With r²SCAN+D3(BJ), we obtain for Br$_{2}$IV [No. 63] (remark: doubtful: the cells may be in different spin or electronic states, so their differences needn't come from the stated change) a cell length a of 11.26 Å, a lattice constant b of 6.979 Å and a cell length c of 6.256 Å.